Calculated properties

According to harmonic transition-state theory on rev-vdW-DF2, CH2C(CH)CH* → CH2CCH* + CH* on Ru/Si-terminated RuSi(110) with the CsCl structure (remark: this method missed its lab check on barriers) has a lg(k_fwd/s⁻¹) at 200 °C of 2.4, a lg(k_fwd/s⁻¹) at 300 °C of 4.3, a lg(k_fwd/s⁻¹) at 400 °C of 5.6 and a log10 of the reverse rate constant in s⁻¹ at 300 °C, per site at unit coverages of 5.4.
At the dielectric-dependent range-separated hybrid r2SCAN level, silver ad-atom on a single freestanding sheet of 2H-phase MoS2 (remark: such values missed their lab check) shows a (+1/0) charge transition level above the VBM of 1.57 eV, a (+1/0) charge transition level below the CBM of 1.18 eV, an ε(+1/0) vs. vacuum of -5.09 eV, a (0/−1) charge transition level above the VBM of 2.77 eV, a (0/−1) charge transition level below the CBM of -0.01 eV and an ε(0/-1) vs. vacuum of -3.89 eV.